First-principles data

At the PBEsol level, trigonal Fe5Ge [P-3m1, no. 164] ((11-20) in-plane biaxial strain of +1%) shows a magnetic moment per atom of 1.7 μB/atom.

At the rVV10 level, C4H2N2Se4 [P21/c] (at 4.5 GPa) shows a volume of 13 Å^3/atom.

According to r2SCAN, tetragonal LaCuSb2O7Cl [P4/mmm, no. 123] (at 3 gigapascals) has a volume change of -2.087 %.

According to r2SCAN, Ni2Cu3 [Immm] (remark: doubtful) has a spin polarization P close to the Fermi level of -58.90 %.